At the SevenNet-l3i5 (machine-learned potential) level, BaGe2O3 in Imma, No. 74 shows a volume of 20 Å³/atom.